Simulation summary

r2SCAN on HSE06 geometries run on wurtzite GaN in P63mc, Fe on Ga's site next to Zn on Ga's site, charge 0, spin 2, about C1 symmetry finished: net spin on all the Fe atoms = 3.58 electrons, net spin on all the Ga atoms = 0.14 electrons, net spin on all the N atoms = 0.29 electrons, net spin on all the Zn atoms = -0.01 electrons
PBEsol on HSE06 geometries run on diamond-cubic Ge, interstitial Fe, approximately trigonal (C_3v) centre, charge q = +1, spin state S = 3/2, lattice constants from experiment finished: net spin on all the Fe atoms = 2.46 electrons, net spin on all the Ge atoms = 0.54 electrons